DFT results

Compound	Functional	Remark	Reaction threshold energy from thermochemistry at 0 K [eV]
the gas-phase ion-pair formation e⁻ + CF3Br → CF2Br⁺ + F⁻ + e⁻	r²SCAN-D4//ωB97X-D3(BJ)	not checked against measurements	10.20